Calculated properties

## bixbyite indium(III) oxide in Ia-3, Mo_In-N_O associate, net charge +2, at the In lattice position having 6 O atoms 2.13 to 2.23 Å away
r²SCAN results
remark: such values missed their lab check, which had only other elements
initial-state In 3d binding-energy shift from the perfect crystal (one atom 2.8 Å from the defect's centre): 0.83 eV
initial-state In 3d binding-energy shift from the perfect crystal (one atom 3.0 Å from the defect's centre, the lower in value of 2 sorts there): 0.68 eV
initial-state In 3d binding-energy shift from the perfect crystal (one atom 3.0 Å from the defect's centre, the higher in value of 2 sorts there): 0.76 eV
initial-state In 3d binding-energy shift from the perfect crystal (one atom 3.7 Å from the defect's centre): 0.84 eV
initial-state In 3d binding-energy shift from the perfect crystal (one atom 3.9 Å from the defect's centre): 0.80 eV
initial-state In 3d binding-energy shift from the perfect crystal (one atom 4.3 Å from the defect's centre): 0.78 eV

## indium(III) phosphide (InP), C_P-Vac_P associate, q = 0
r²SCAN results
remark: such values missed their lab check, which had only other elements; one k-point can split like atoms by about 0.3 eV
initial-state In 3d binding-energy shift from the perfect crystal (one atom 4.0 Å from the defect's centre): 0.46 eV
initial-state In 3d binding-energy shift from the perfect crystal (one atom 4.2 Å from the defect's centre): -0.17 eV
initial-state P 2p binding-energy shift from the perfect crystal (one atom 4.7 Å from the defect's centre): 0.19 eV
initial-state P 2p binding-energy shift from the perfect crystal (one atom 5.3 Å from the defect's centre): 0.12 eV
initial-state P 2p binding-energy shift from the perfect crystal (mean over 4 atoms 5.4 Å from the defect's centre): -0.08 eV
initial-state P 2p binding-energy shift from the perfect crystal (one atom 5.5 Å from the defect's centre): -0.02 eV